{"compound": "Ga4NP2As", "space_group": "P3m1, #156", "system": "neutral As vacancy defect, 32-atom cell", "method": "HSE06", "density of states within about 0.4 eV of the Fermi energy [states/eV per atom]": 0.085}
{"compound": "RbCsS2", "space_group": "Imm2, #44", "system": "neutral Cs vacancy defect, 32-atom cell", "method": "HSE06", "calculated largest eigenvalue gap in the neighborhood of the Fermi level [eV]": 2.553, "total spin magnetic moment of the cell [Bohr magnetons]": 1, "largest on-site spin moment [Bohr magnetons]": 0.098}
{"compound": "Cs2MgSnTe4", "space_group": "I-42m", "system": "(100) surface, 9.0 Å film", "method": "HSE06", "E_surf [J m-2]": 0.14}
{"compound": "CdCaGe", "space_group": "P4/nmm, #129", "method": "r²SCAN", "atomic volume [Å³ per atom]": 23.8}
{"compound": "AlGa2Ni3", "space_group": "P4/mmm, #123", "method": "r2SCAN+rVV10", "density of states within about 0.2 eV of the Fermi energy [states/eV per atom]": 0.413}
{"compound": "In4Ag2AsPTe4", "space_group": "C222, #21", "method": "PET-OMAD-S (machine-learned potential)", "atomic volume [Å³ per atom]": 30.9}
{"compound": "ZnCN2", "space_group": "C2, #5", "system": "C-site Ga, 1 in 8", "method": "PBEsol", "remark": "doubtful: the cell isn't fully relaxed", "substitution energy [eV]": 3.66}
{"compound": "Na3SeH", "space_group": "Pm-3m", "method": "PBEsol", "atomic volume [Å³ per atom]": 18.2}
{"compound": "Ta3Li2N5", "space_group": "C2/m, #12", "system": "(110) face, 7.7 Å film", "method": "r²SCAN", "E_surf [J m-2]": 1.45}
{"compound": "Ca2Pd2Ag", "space_group": "Immm", "system": "(100) surface, 4.5 Å film", "method": "r2SCAN+SOC", "remark": "doubtful: it includes the strain energy of another functional's geometry", "E_surf [J m-2]": 1.00}
{"compound": "InRh2P", "space_group": "Pmmn, #59", "method": "r²SCAN", "formation energy [eV/atom]": -0.73}
{"compound": "AsO2", "system": "O-site P (site 1 of 3) in a sheet, 1 in 16", "method": "r²SCAN", "substitution energy [eV]": 3.44}
{"compound": "Ga7AlIn2Au6Ca4", "space_group": "I-42m, #121", "method": "PET-OMat-S (machine-learned potential)", "formation energy [eV/atom]": -0.52}
{"compound": "Sc2InGaN4", "space_group": "Pmmm", "system": "neutral Li interstitial, 32-atom cell, from the pure elements", "method": "HSE06", "remark": "doubtful: it includes the strain energy of another functional's geometry", "formation energy [eV]": 2.17}
{"compound": "Na2TaBiO6", "space_group": "R3", "system": "Ge substituting for Bi, 1 in 4", "method": "HISS", "calculated largest eigenvalue gap in the neighborhood of the Fermi level [eV]": 3.422, "calculated E_LUMO − E_HOMO [eV]": 0.000}
{"compound": "In2NiDy", "space_group": "Cmcm, #63", "system": "(010) face, 10.2 Å film", "method": "MACE-MPA-0 (machine-learned potential)", "E_surf [J m-2]": 0.91}
{"compound": "Ag2TeSeS", "space_group": "Cm, #8", "method": "r²SCAN", "density of states within about 0.4 eV of the Fermi energy [states/eV per atom]": 0.381, "formation energy referenced to the C2/m phases of Ag2Te2S and Ag2Se2S [meV/atom]": -0.850}
{"compound": "La2AgBi", "space_group": "P4/mmm", "system": "Cu substituting for Ag, 1 in 8", "method": "PBEsol", "density of states within about 0.4 eV of the Fermi energy [states/eV per atom]": 0.878}
{"compound": "In4AlAs4Bi", "space_group": "Cm, #8", "method": "PBEsol", "atomic volume [Å³ per atom]": 29.0}
{"compound": "SnAl2Ag9", "space_group": "P4/mmm, #123", "system": "Al-site Ni, 1 in 4", "method": "r²SCAN", "density of states within about 0.4 eV of the Fermi energy [states/eV per atom]": 0.346}
{"compound": "ReSrF6", "space_group": "Fm-3m, #225", "method": "SevenNet-0+D3(BJ) (machine-learned potential)", "formation energy [eV/atom]": -2.70}
{"compound": "La2RhAu3Zn4", "space_group": "P-4m2", "system": "neutral La-on-Au antisite (4-fold site), 30-atom cell, from the pure elements", "method": "HSE06", "remark": "doubtful: it includes the strain energy of another functional's geometry", "formation energy [eV]": 1.44}
{"compound": "Rh6In3B2Sn2", "space_group": "P-62m", "system": "neutral In-on-Rh antisite, 26-atom cell, from the pure elements", "method": "PBEsol", "formation energy [eV]": 1.58}
{"compound": "AlBiTe3", "space_group": "P21/m, #11", "method": "HSE06", "formation energy [eV/atom]": -0.34}
{"compound": "Cu6CaO8", "space_group": "Fm-3m, #225", "method": "vdW-DF2", "density of states within about 0.4 eV of the Fermi energy [states/eV per atom]": 0.518}
{"compound": "ZrHfSe3Te", "space_group": "C2/m, #12", "system": "nanosheet, 1 layer", "method": "LDA", "E_vac − E_CBM [eV]": 5.41}
{"compound": "Ga5AuTi6", "space_group": "Immm, #71", "method": "PET-MAD-S 1.6 (machine-learned potential)", "GH [GPa]": 61.59, "Young's modulus E in the Hill approximation [GPa]": 157.5, "Poisson's ratio (Voigt–Reuss–Hill average)": 0.278, "longitudinal acoustic velocity (polycrystalline average) [km s⁻¹]": 5.215, "polycrystalline transverse sound velocity [km s⁻¹]": 2.890, "elastic-constant Debye temperature TD [K]": 383.4}
{"compound": "Sc2FeAg", "space_group": "P4/mmm", "system": "neutral Ag interstitial, 32-atom cell, from the pure elements", "method": "HSE06", "remark": "doubtful: it includes the strain energy of another functional's geometry", "formation energy [eV]": 3.03}
{"compound": "MoVS2TeSe", "space_group": "Pm, #6", "method": "MACE-MPA-0 (machine-learned potential)", "remark": "doubtful: it includes the strain energy of another functional's geometry", "formation energy referenced to the R3m phases of VMoS2Te2 and VMoS2Se2 [meV/atom]": -4.577}
{"compound": "In4Sr3Ge2", "space_group": "C2/m, #12", "system": "(110) face, 12.9 Å film", "method": "r²SCAN", "E_surf [J m-2]": 0.69}
{"compound": "CuPt3Y2", "space_group": "P63/mmc, #194", "method": "r²SCAN", "density of states within about 0.4 eV of the Fermi energy [states/eV per atom]": 0.401}
{"compound": "ZrAsS", "space_group": "Immm, #71", "method": "r2SCAN+SOC", "density of states within about 0.2 eV of the Fermi energy [states/eV per atom]": 0.178}